orthorhombic Sr₄PdZn₃ (space group Pmm2, no. 25) was studied in r²SCAN, where its lattice parameter along the a axis equals 4.523 angstrom, its lattice parameter b equals 4.548 angstrom and its lattice parameter c equals 11.79 angstrom. monoclinic Ca₂MoO₅ (space group C2, no. 5) was studied in HSE06, where its lattice parameter along the a axis equals 10.46 angstrom, its lattice parameter b equals 4.361 angstrom and its lattice parameter c equals 6.427 angstrom. Ir at the Pd position in trigonal palladium ditelluride (space group P-3m1, no. 164) (16.7% Ir-doped) was studied in r²SCAN, where its lattice parameter along the a axis equals 4.051 angstrom, its lattice parameter c equals 5.311 angstrom, its mean dopant-site bond length (CN = 6) equals 2.663 angstrom and its atomic volume change ΔΩ/Ω_0 equals 0.323 %. Within PBEsol, tetragonal In₃S₄ (space group I4₁/amd, no. 141) is found to have a lattice parameter along the a axis of 7.789 angstrom and a lattice parameter c of 10.93 angstrom. Ge at the Ga position in tetragonal GaAl₄As₂Sb₃ (space group I-4m2, no. 119) (on 1 of 5 sublattice sites) was studied in r²SCAN, where its lattice parameter along the a axis equals 4.243 angstrom, its lattice parameter c equals 29.81 angstrom, its mean dopant-site bond length (CN = 4) equals 2.581 angstrom and its atomic volume change ΔΩ/Ω_0 equals 0.453 %. tetragonal Sr₂Cu₂SSeF₂ (space group P4mm, no. 99) was studied in r²SCAN, where its lattice parameter along the a axis equals 3.991 angstrom and its lattice parameter c equals 8.772 angstrom. hexagonal Rh₆In₃B₂Sn₂ (space group P-62m, no. 189) was studied in r²SCAN, where its lattice parameter along the a axis equals 6.565 angstrom and its lattice parameter c equals 5.622 angstrom. Within r²SCAN, Ti at the Lu position in rhombohedral LiLuC₂O₆ (space group R-3, no. 148) (on 1 of 4 sublattice sites) is found to have a lattice parameter along the a axis of 4.764 angstrom, a lattice parameter c of 15.51 angstrom, a mean dopant-site bond length (CN = 6) of 2.075 angstrom and an atomic volume change ΔΩ/Ω_0 of -2.088 %. Within r²SCAN, Te at the P position in monoclinic Y₆SbP₂S₃ (space group C2/m, no. 12) (12.5% Te-doped) is found to have a lattice parameter along the a axis of 17.64 angstrom, a lattice parameter b of 4.045 angstrom, a lattice parameter c of 8.101 angstrom, a mean dopant-site bond length (CN = 6) of 3.027 angstrom and an atomic volume change ΔΩ/Ω_0 of 1.110 %. S at the Se position (site 1 of 3) in monoclinic Sc₈As₃Se₄ (space group C2/m, no. 12) (12.5% S-doped) was studied in r²SCAN, where its lattice parameter along the a axis equals 10.78 angstrom, its lattice parameter b equals 10.80 angstrom, its lattice parameter c equals 7.617 angstrom, its mean dopant-site bond length (CN = 6) equals 2.682 angstrom and its atomic volume change ΔΩ/Ω_0 equals -0.950 %. tetragonal Fe₄CoPt₂Ni (space group P4mm, no. 99) was studied in r²SCAN, where its lattice parameter along the a axis equals 2.733 angstrom, its lattice parameter c equals 13.61 angstrom, its crystallographic density D_x equals 11.94 g/cm³, its ⟨d_NN⟩ equals 2.543 angstrom and its minimum interatomic distance equals 2.422 angstrom. Within r²SCAN, As substituting for Te in RbK2TeH (space group P4/mmm) (1 in 8) is found to have a lattice parameter along the a axis of 5.394 angstrom, a lattice parameter c of 5.536 angstrom, a mean dopant-site bond length (CN = 12) of 3.831 angstrom and an atomic volume change ΔΩ/Ω_0 of 0.126 %.